Calculations on B15 Ga3 O2 P16 (#8) (close pair) with PBEsol (remark: doubtful: the cells may differ in a second way, such as a distortion that only some of them made, so their differences needn't come from the stated change) yield a pairwise interaction energy ΔE_int (positive = repulsive) of -1.581 eV.
Calculations on CoAg2Al2 (I4mm) with PBEsol yield a density of states within about 0.2 eV of the Fermi energy of 0.484 states/eV per atom, a spin polarization near EF of 5.35 %, a polycrystalline shear modulus in the Voigt-Reuss-Hill approximation of 38.00 GPa, a Young's modulus (Voigt–Reuss–Hill average) of 103.6 GPa, a C11 of 157.2 GPa and a C12 of 102.7 GPa.
With PBEsol, we obtain for Y3Rh2Au3 (P-62m) an incompressibility of 116 GPa.
Calculations on BaZnP (C2/m) with r²SCAN yield an enthalpy of formation of -0.86 eV/atom.
Calculations on an Au-for-Co substitution in Heusler TaCo2Al (1 in 16) with r²SCAN yield a ΔE_sub of 1.42 eV.
Calculations on a neutral H interstitial in Mg12RhIn3 (P4/mmm) (32-atom cell, from the pure elements) with r2SCAN+D3(BJ) (remark: doubtful: it includes the strain energy of another functional's geometry) yield a defect formation enthalpy ΔHf of -0.03 eV.
With rVV10, we obtain for Zr2TiSnTe8 (P2/m) (remark: without LO-TO splitting) a top zone-centre optical mode of 215 1/cm.
Calculations on Ba5 O14 V5 (#164) with BLYP (remark: doubtful: it includes the strain energy of another functional's geometry) yield an enthalpy of formation of -2.93 eV/atom.
With PET-MAD-S 1.6 (machine-learned potential), we obtain for the (11-20) face of C4 Nb1 Ta2 V1 (#160) (7.7 Å film) a surface energy per unit area of 3.52 J/m^2.
Calculations on the (110) face of Cu1 Hf4 Pd1 (#123) (11.2 Å film) with PET-MAD-S 1.6 (machine-learned potential) yield a surface energy per unit area of 2.04 J/m^2.
With HSE06, we obtain for Ag substituting for Ir (site 1 of 3) in La2Ir4RhGe3 (C222) (1 in 12) a density of states within about 0.4 eV of the Fermi energy of 0.459 states/eV per atom.
Calculations on a neutral Si vacancy (site 3 of 3) in ordered Ge0.75Si0.25 (#143) (72-atom cell, Ge-rich) with AM05 (remark: doubtful: it includes the strain energy of another functional's geometry) yield a defect formation enthalpy ΔHf of 2.03 eV.